Calculated properties

| compound | space group | case | method | remark | result |
|---|---|---|---|---|---|
| Mo6PbSn | No. 200 | lattice fixed to that of Nb6PbSn | DFT-PBE | - | electronic DOS in a window of about ±0.2 eV centered on the Fermi energy 0.699 states/eV per atom |
| Cu2ClI | R-3m | - | DFT-PBEsol | doubtful | electronic DOS in a window of about ±0.2 eV centered on the Fermi energy 0.202 states/eV per atom |
| SnTiS2Se2 | - | nanosheet | RPBE | - | electronic DOS in a window of about ±0.2 eV centered on the Fermi energy 0.207 states/eV per atom |
| SrAl2Ge2 | No. 164 | lattice fixed to that of CaAl2Ge2 | DFT-PBE | - | electronic DOS in a window of about ±0.2 eV centered on the Fermi energy 0.127 states/eV per atom |
| SnSi2CGe2 | No. 8 | biaxially strained by +2.4% in the (001) plane | revPBE | doubtful | electronic DOS in a window of about ±0.2 eV centered on the Fermi energy 0.123 states/eV per atom |
| B2 YAu | - | - | DFT-PBE | - | electronic DOS in a window of about ±0.2 eV centered on the Fermi energy 0.594 states/eV per atom; mean magnitude of the group velocity on the Fermi surface 6.054 10⁵ m/s; Voigt–Reuss–Hill shear modulus 33.76 GPa; Hill-averaged Young's modulus 89.64 GPa; elastic stiffness coefficient c11 129.7 GPa; elastic stiffness coefficient c12 65.02 GPa |
| CaHfNi2C2 | No. 115 | biaxially strained by -2% in the (001) plane | DFT (r2SCAN) | - | electronic DOS in a window of about ±0.2 eV centered on the Fermi energy 0.371 states/eV per atom |
| TaNbW2 | P2/m | - | vdW-DF-cx | - | electronic DOS in a window of about ±0.2 eV centered on the Fermi energy 0.657 states/eV per atom |
| Sn2Ge5Si | No. 160 | - | DFT (LDA) | - | electronic DOS in a window of about ±0.2 eV centered on the Fermi energy 0.135 states/eV per atom |
| AgCu2Sn | F-43m | - | LDA (VWN) | - | electronic DOS in a window of about ±0.2 eV centered on the Fermi energy 0.230 states/eV per atom; mean magnitude of the group velocity on the Fermi surface 11.33 10⁵ m/s |
| PdNi3GeSi3 | Pm | - | DFT-PBE | - | electronic DOS in a window of about ±0.2 eV centered on the Fermi energy 0.276 states/eV per atom |
| TeMoO6 | - | sheet | DFT (r2SCAN) | doubtful | electronic DOS in a window of about ±0.2 eV centered on the Fermi energy 0.120 states/eV per atom |
| Cu2In3 | No. 12 | at 2.5 GPa | DFT (r2SCAN) | - | electronic DOS in a window of about ±0.2 eV centered on the Fermi energy 0.332 states/eV per atom |
| SnZnO2 | No. 187 | - | DFT-PBE | - | electronic DOS in a window of about ±0.2 eV centered on the Fermi energy 0.193 states/eV per atom; mean magnitude of the group velocity on the Fermi surface 5.157 10⁵ m/s |
| PtAg4 | No. 229 | lattice fixed to that of PtHg4 | DFT-PBE | - | electronic DOS in a window of about ±0.2 eV centered on the Fermi energy 0.291 states/eV per atom |
| GaVTe4 | P-6m2 | - | DFT (LDA) | doubtful: the cell's symmetry or starting geometry may have kept it from a lower structure | electronic DOS in a window of about ±0.2 eV centered on the Fermi energy 0.691 states/eV per atom; spin polarisation near the Fermi level -6.94 %; highest spin moment of any atom 1.066 μ_B |
| IrS2 | No. 164 | - | DFT (r2SCAN) | - | electronic DOS in a window of about ±0.2 eV centered on the Fermi energy 0.476 states/eV per atom; mean magnitude of the group velocity on the Fermi surface 4.599 10⁵ m/s |
| Ir4Ga3Si | No. 229 | - | DFT-PBEsol | - | electronic DOS in a window of about ±0.2 eV centered on the Fermi energy 0.699 states/eV per atom |
| ScNbPTe2 | R3m | - | PBE+D3(BJ) | - | electronic DOS in a window of about ±0.2 eV centered on the Fermi energy 0.686 states/eV per atom |
| Pt3NiGeSi3 | No. 6 | - | DFT-PBEsol | - | electronic DOS in a window of about ±0.2 eV centered on the Fermi energy 0.262 states/eV per atom |
| NbZrN2 | No. 156 | +2.25% shear, axes [0001] and [1-100] | DFT-PBE | - | electronic DOS in a window of about ±0.2 eV centered on the Fermi energy 0.709 states/eV per atom; mean magnitude of the group velocity on the Fermi surface 2.876 10⁵ m/s |
| Hf2NbNiSi4 | No. 6 | - | DFT-PBE | - | electronic DOS in a window of about ±0.2 eV centered on the Fermi energy 0.439 states/eV per atom |
| CoAg | No. 123 | lattice fixed to that of CoPt | DFT-PBEsol | - | electronic DOS in a window of about ±0.2 eV centered on the Fermi energy 1.119 states/eV per atom; spin polarisation near the Fermi level -74.62 %; highest spin moment of any atom 1.663 μ_B |
| PtSTe | No. 156 | at 1.5 GPa | optB88-vdW | - | electronic DOS in a window of about ±0.2 eV centered on the Fermi energy 0.261 states/eV per atom; mean magnitude of the group velocity on the Fermi surface 4.671 10⁵ m/s |
| ZrTiGe2 | No. 38 | - | DFT (LDA) | - | electronic DOS in a window of about ±0.2 eV centered on the Fermi energy 0.421 states/eV per atom; mean magnitude of the group velocity on the Fermi surface 3.586 10⁵ m/s |
| TaTiPd2Si4 | No. 6 | at 2.5 GPa | DFT-PBEsol | - | electronic DOS in a window of about ±0.2 eV centered on the Fermi energy 0.370 states/eV per atom |
| In2SSeTe | - | nanosheet | DFT (r2SCAN) | - | electronic DOS in a window of about ±0.2 eV centered on the Fermi energy 0.171 states/eV per atom |
| TiW2NbSi4 | No. 25 | - | rSCAN | - | electronic DOS in a window of about ±0.2 eV centered on the Fermi energy 0.457 states/eV per atom |
| CoRu2 | No. 225 | - | optB86b-vdW | - | electronic DOS in a window of about ±0.2 eV centered on the Fermi energy 1.543 states/eV per atom; mean magnitude of the group velocity on the Fermi surface 3.101 10⁵ m/s; spin polarisation near the Fermi level -15.90 %; highest spin moment of any atom 0.932 μ_B |
| CoCu | No. 166 | - | DFT (r2SCAN) | - | electronic DOS in a window of about ±0.2 eV centered on the Fermi energy 0.535 states/eV per atom; mean magnitude of the group velocity on the Fermi surface 5.316 10⁵ m/s; spin polarisation near the Fermi level -49.19 %; highest spin moment of any atom 1.896 μ_B |
| NiSi | No. 194 | B4-type starting model | DFT (r2SCAN) | - | electronic DOS in a window of about ±0.2 eV centered on the Fermi energy 0.421 states/eV per atom |
| AlB2-type HoB2 | - | biaxially strained by +2% in the (0001) plane | DFT (LDA) | doubtful | electronic DOS in a window of about ±0.2 eV centered on the Fermi energy 3.607 states/eV per atom; spin polarisation near the Fermi level -91.36 % |